Simulation summary

Compound  System  Method  Remark  Result
clean (110)-oriented InP surface  surface P atom (bonded to 3 In, and to Si of the adsorbate; 0.4 Å below the adsorbate-free surface's top heavy atom) beside reacted SiH2I2 (split into H2ISi (on In and P) and I (on In)), θ = 0.68 nm⁻²  PBEsol ΔSCF on r2SCAN+rVV10 geometries  its lab check passed, but had no case like this; other products may be lower  P 2p3/2 BE (vs. E_vac of the adsorbate-free surface, one-point calibration to experiment) 134.08 eV; binding energy offset of the phosphorus 2p3/2 photoemission peak from the substrate's own peak 0.57 eV
Al2O3 on Si(001)  added P atom (bonded to 2 Si at 2.23 to 2.24 Å and 1 Al at 2.64 Å; 0.5 Å into the Si from the interface) at a Si dangling bond (backed by two Si and one O) with P in place of the Si (charge -2; 0.5 Å into the Si from the interface) in a stack  r2SCAN ΔSCF on HSE06 geometries  atoms' shifts narrowly missed their lab check; one small model of the interface; includes a wider rearrangement of the stack; the defect has rebonded away from its first site  P 2p3/2 peak position in binding energy (zero at the Si VBM, one-point experimental calibration) 126.94 eV